| formula | space group | case | functional | remark | isotropic ¹⁷O hyperfine coupling a [MHz] | axial ¹⁷O hyperfine coupling b (A∥ = a + 2b) [MHz] |
|---|---|---|---|---|---|---|
| monoclinic ZrO2 | P2_1/c, #14 | substitutional N impurity at the O site complexed with a substitutional Y impurity at the Zr site, charge +1, spin 1/2, on the O site with 3 Zr at a mean 2.09 Å, about C1 symmetry, nucleus: O with 3 Zr at 2.07 to 2.12 Å, 2.71 Å from the atom with the most spin | r²SCAN on HSE06 geometries | in a test radical the isotropic part was over 25% off the all-electron value | -10.8 | -5.21 |